- Sr4Ir6O19 in I23: DFT (PBEsol) shear modulus 34 GPa, tensile modulus 92 GPa
- Sr2Pd2Sb in C2/c: r²SCAN+rVV10 shear modulus 27 GPa, tensile modulus 71 GPa
- La2ZrSe5 in Pnma: r²SCAN+rVV10 shear modulus 35 GPa, tensile modulus 91 GPa
- Mg3Al2Se6 in R3: r²SCAN+rVV10 shear modulus 17 GPa, tensile modulus 45 GPa
- LiHgAsO4 in Cmcm: r2SCAN meta-GGA shear modulus 19 GPa, tensile modulus 53 GPa
- Dy2Pt3Si5 in Ibam: r2SCAN meta-GGA shear modulus 68 GPa, tensile modulus 178 GPa
- Ta4N5 in I4/m: DFT (PBEsol) shear modulus 186 GPa, tensile modulus 467 GPa
- Hg7Cd24AuTe32 in P-42m: r²SCAN+rVV10 shear modulus 11 GPa, tensile modulus 30 GPa